Calculated properties

rev-vdW-DF2//r2SCAN+rVV10 run on SiH2 adsorbed on OH-terminated amorphous SiO2 (4.1 OH nm⁻²), undissociated, 0.69 molecules/nm² (remark: the same calculation in r2SCAN+rVV10 missed its lab check; one small patch, and a learned potential made the glass; the surface is metastable, as it has a lower form; at best metastable, as a reacted form is lower in r2SCAN+rVV10) finished: electronic adsorption energy ΔE_ads, exothermic negative = -1.18 eV